DFT (r2SCAN) predicts that Y₄GaS₂ [Cmcm] has an electric field gradient (EFG) V_zz at gallium nuclei of -2.30 ×10²¹ V/m², a η_Q(Ga) of 0.82, a magnitude of the Ga quadrupole coupling constant of 9.50 MHz, a highest NQR transition frequency for Ga of 5.26 MHz, an electric field gradient (EFG) V_zz at sulfur nuclei of -1.00 ×10²¹ V/m² and a η_Q(S) of 0.66.
DFT (r2SCAN) gives Na₂HP₃O₉ [P-1] an energy above the ground-state hull of 0.0 meV atom⁻¹, a cohesive energy (E_coh) of 4.93 eV per atom and a theoretical density of 2.65 g/cm³.
DFT (r2SCAN) predicts that La2Ni4GeP3 [P-4m2] has an interband ε_2 at 3 eV of 12 and an interband ε_2 at 5 eV of 9.6.
DFT (r2SCAN) gives LaPtSn [P-62m] a width of the hyperbolic region of 0.00 eV and an average interband ε₂ between 800 and 2500 nm of 25.
r²SCAN+U predicts that Cs₂U₂O₅F₂ [C2/m] has a CBM effective mass of 4.50 m₀.
hybrid DFT (HSE06) gives SrRh₂Ge₂ [I4/mmm] a calculated E_gap of 0.00 eV.
hybrid DFT (HSE06) predicts that CdPSe₂S [C2/m] has a calculated E_gap of 2.29 eV.
r²SCAN+rVV10 gives SrSnS₂ [P2₁/c] a CBM effective mass of 0.38 m₀.
hybrid DFT (HSE06) predicts that Ni₈Pt [I4/mmm] has a calculated E_gap of 0.00 eV.
r²SCAN+rVV10 predicts that Ag₂HgSnSe₃S [Cm] has a CBM effective mass of 0.08 m₀.
r²SCAN+rVV10 predicts that C₁₅H₁₂N₆O₃Zn [P-1] has a m*_DOS,h of 5.2 m₀, an effective valence band density of states (300 K) of 3e+20 cm⁻³ and a splitting of the top two valence bands of 0.09 eV.
DFT (r2SCAN) predicts that Nd2Ti2O7 [P21] has a compression modulus of 160 GPa.